Formula & Symmetry & Functional & Result \\
\hline
(01-18)-oriented rhombohedral In1 Sb1 Sn3 surface & #160 & r2SCAN+rVV10 & surface energy per unit area 0.77 J m-2 \\
monoclinic Ba2 Cu2 O10 Pt1 Sr1 Y2 & #12 & r2SCAN+U & site magnetic moment (max.) 0.64 μ_B; magnetization 0.00 T; energy gain of the FM state over the most stable alternative spin configuration -3 meV per magnetic atom \\